First-principles data

α-quartz silica, N substitutional on O paired with interstitial H, charge +1, spin 1/2, about C1 symmetry, nucleus: O with 2 Si at 1.61 to 1.62 Å, 3.26 Å from the atom with the most spin; HSE06; isotropic hyperfine interaction with the oxygen-17 nucleus: -2.32 MHz; axial component of the ¹⁷O hyperfine tensor, (A∥ − A$_{iso}$)/2: -1.14 MHz; nuclear quadrupole coupling constant of ¹⁷O: -5.23 MHz; asymmetry parameter of the electric-field-gradient (EFG) tensor: 0.32; net unpaired spin inside the atomic Voronoi polyhedron: 0.005 electrons; local p-channel spin population (PAW-sphere projection): 0.004 electrons
β-Ga2O3 (C2/m), As on O's site, charge +2, spin 1/2, on the O site with 3 Ga at a mean 1.91 Å, about C1 symmetry, nucleus: O with 3 Ga at 1.84 to 1.98 Å, 2.96 Å from the atom with the most spin; PBEsol on HSE06 geometries (remark: this charge is never the stable one); isotropic hyperfine interaction with the oxygen-17 nucleus: -35.1 MHz; axial component of the ¹⁷O hyperfine tensor, (A∥ − A$_{iso}$)/2: -9.98 MHz; nuclear quadrupole coupling constant of ¹⁷O: 5.51 MHz; net unpaired spin inside the atomic Voronoi polyhedron: 0.069 electrons
corundum (alumina), Al-site vacancy, charge +1, spin 1, about C1 symmetry, nucleus: O with 4 Al at 1.86 to 2.07 Å, 2.28 Å from the atom with the most spin; HSE06 (remark: the state is in doubt); isotropic hyperfine interaction with the oxygen-17 nucleus: -18.2 MHz; axial component of the ¹⁷O hyperfine tensor, (A∥ − A$_{iso}$)/2: -12.9 MHz; nuclear quadrupole coupling constant of ¹⁷O: 3.49 MHz; asymmetry parameter of the electric-field-gradient (EFG) tensor: 0.76; net unpaired spin inside the atomic Voronoi polyhedron: 0.149 electrons; s contribution to the site's PAW-sphere spin magnetisation: 0.006 electrons
IGZO (P2/m), Sb substitutional on Ga, Ga and Zn ordered in rows, charge +1, spin 1/2, about Cs symmetry, nucleus: O with 1 Ga at 1.88 Å, 1 Sb at 2.02 Å and 1 Zn at 2.03 Å, 2.02 Å from the atom with the most spin, mean of 2 alike; r²SCAN on HSE06 geometries (remark: this charge is never the stable one; in a test radical the isotropic part was over 25% off the all-electron value); isotropic hyperfine interaction with the oxygen-17 nucleus: -171 MHz; axial component of the ¹⁷O hyperfine tensor, (A∥ − A$_{iso}$)/2: -20.5 MHz
hafnium oxide (Pca2$_1$), interstitial H paired with interstitial H, charge +1, spin 1/2, about C1 symmetry, nucleus: O with 4 Hf at 2.12 to 2.21 Å, 2.55 Å from the atom with the most spin; r²SCAN on HSE06 geometries (remark: this charge is never the stable one; the electron may be partly the host's own; in a test radical the isotropic part was over 25% off the all-electron value); isotropic hyperfine interaction with the oxygen-17 nucleus: -19.1 MHz; axial component of the ¹⁷O hyperfine tensor, (A∥ − A$_{iso}$)/2: -4.35 MHz
rutile (titanium dioxide), W substitutional on Ti, charge +1, spin 1/2, about D2h symmetry, nucleus: O with 3 Ti at 1.94 to 1.97 Å, 4.62 Å from the atom with the most spin, mean of 4 alike; DD-PBE0 on HSE06 geometries; isotropic hyperfine interaction with the oxygen-17 nucleus: -0.12 MHz; axial component of the ¹⁷O hyperfine tensor, (A∥ − A$_{iso}$)/2: -0.45 MHz; net unpaired spin inside the atomic Voronoi polyhedron: 0.002 electrons
monoclinic ZrO2 (P21/c), interstitial C, charge -1, spin 1/2, about C1 symmetry, nucleus: O with 3 Zr at 2.04 to 2.16 Å, 2.67 Å from the atom with the most spin; HSE06 (remark: this charge is never the stable one); isotropic hyperfine interaction with the oxygen-17 nucleus: -12.5 MHz; axial component of the ¹⁷O hyperfine tensor, (A∥ − A$_{iso}$)/2: -5.17 MHz; nuclear quadrupole coupling constant of ¹⁷O: 0.89 MHz; asymmetry parameter of the electric-field-gradient (EFG) tensor: 0.83; net unpaired spin inside the atomic Voronoi polyhedron: 0.033 electrons; s contribution to the site's PAW-sphere spin magnetisation: 0.002 electrons
ZrSiO4 (I41/amd), vacancy of Si, charge -1, spin 1/2, about C1 symmetry, nucleus: O with 1 Si at 1.63 Å and 2 Zr at 2.17 to 2.23 Å, 2.67 Å from the atom with the most spin; HSE06 (remark: the state is in doubt); isotropic hyperfine interaction with the oxygen-17 nucleus: -6.67 MHz; axial component of the ¹⁷O hyperfine tensor, (A∥ − A$_{iso}$)/2: -3.24 MHz; nuclear quadrupole coupling constant of ¹⁷O: -2.58 MHz; asymmetry parameter of the electric-field-gradient (EFG) tensor: 0.89; net unpaired spin inside the atomic Voronoi polyhedron: 0.017 electrons; s contribution to the site's PAW-sphere spin magnetisation: 0.001 electrons